Simulation summary

We ran HSE on the (101) surface of Zr3SiO8 in I-42m (O termination above Zr and O, from the bulk band edges) and found that its ionization potential is 7.17 eV.
When the (100) surface of calcium oxalate (CaC2O4) in Pmna (2 O termination above C, from the bulk band edges) is calculated with r²SCAN, the electron affinity is 3.81 eV.